According to PBE0-D3(BJ), gaseous NCl2 has a molecular dipole moment of 0.69 D, an orbital energy of the HOMO of -7.92 eV, a calculated HOMO–LUMO gap of 4.36 eV, a ZPE correction to the electronic energy of 10.6 kJ/mol, a S°(298 K) of 271 J/(mol K) and a harmonic IR peak position of the most intense band of 728 cm⁻¹. At the LC-ωPBE-D3(BJ)/SMD//B3LYP-D4 with no outer waters level, the aqueous conversion of [Co(C2H4NO2)(H2O)4]⁺ (octahedral, quartet, ligand bound by 1 amine N and 1 carboxyl O) to [Co(C2H4NO2)(H2O)5]⁺ (octahedral, quartet, ligand bound by 1 carboxyl O) (balanced by liquid water; ligand, in any protonation state: glycinate) (remark: not checked against measurements) shows a ΔG°(25 °C) of 48.9 kJ/mol.